Computed values

[HSE] monoclinic ZrO2, vanadium on the Zr site, charge -1, spin 1, about C1 symmetry, nucleus: O with 3 Zr at 2.13 to 2.26 Å and 1 V at 2.19 Å, 2.19 Å from the atom with the most spin: p-orbital spin population in the atom's PAW sphere = -0.002 electrons
[HSE] monoclinic HfO2 (P21/c), La on Hf's site next to interstitial Li, charge +1, spin 1/2, about C1 symmetry, nucleus: O with 1 Li at 2.02 Å, 2 Hf at 2.03 to 2.11 Å, 1 O at 2.13 Å and 1 La at 2.45 Å, 2.13 Å from the atom with the most spin: p-orbital spin population in the atom's PAW sphere = 0.317 electrons